Simulation summary

Q: What does r2SCAN+rVV10 give for an unsupported 6-cation-layer (101) slab cleaved from ferroelectric o-HfO2 (Pca21) (polarization along c, 1 OH⁻ adsorbed on the positive surface and 1 H⁺ on the negative surface per 36 Å² cell) (remark: the same calculation in HSE06 missed its lab check; sensitive to the arrangement of H; the k-mesh can miss a band edge)?
A: The ionisation energy (from the bulk band edge, polarization's positive face) is 6.38 eV and the ionisation energy (from the bulk band edge, polarization's negative face) is 6.26 eV.

Task: estimate the HSE06 on r2SCAN geometries result for a Ga atom (bonded to 5 O; 3.18 Å from the defect) at interstitial H (charge -1; as H on metal; nearest metals Ga at 1.6 Å, In at 2.5 Å, In at 2.8 Å, In at 3.1 Å and Ga at 3.2 Å) in glassy InGaZnO4 (remark: such values missed their lab check; a learned potential made the glass; usually not the lowest form at this charge).
Answer: quadrupole coupling C_Q of ⁷¹Ga -6.5 MHz